gas-phase reaction InMe2(StBu) → InMe2 + StBu; PBE0-D3(BJ); In-S distance to the leaving ligand in the reactant 2.398 Å; total Wiberg-Mayer bond order to the leaving ligand 1.04; relaxed force constant of the bond that breaks 166 N/m; Bader charge on the leaving ligand in the reactant -0.48 e; electronic dissociation energy to unrelaxed fragments 320 kJ/mol